Simulation summary

Formula & Space group & Theory & Remark & Result \\
\hline
orthorhombic IrBiTe & Pca2₁ & DFT (r2SCAN) & without LO-TO splitting & highest phonon wavenumber at q = 0 (without LO–TO splitting) 188 cm-1 \\
alpha-elemental tin & Fd-3m & SG4 & - & DOS within ~0.4 eV of E_F 0.085 states/eV per atom \\
tetragonal AgCuGa₂ & I4/mmm & DFT-PBEsol & - & DOS within ~0.2 eV of E_F 0.329 states/eV per atom; Fermi velocity averaged over the Fermi surface 10.44 10⁵ m/s; C11 131.6 GPa; C12 90.80 GPa; C13 82.04 GPa; C33 142.1 GPa \\
rhombohedral Sc₂InAl₂N₅ & R3m & PET-OMAD-S (machine-learned potential) & - & volume 10.3 A^3/atom \\